## CoCu$_2$Ni$_2$ (space group #160), biaxial ε$_∥$ = -0.5%, (0001) plane
MACE-MPA-0 (machine-learned potential) results
strain energy: 0.665 meV/atom
average in-plane normal stress (+ tensile, − compressive): -1.918 GPa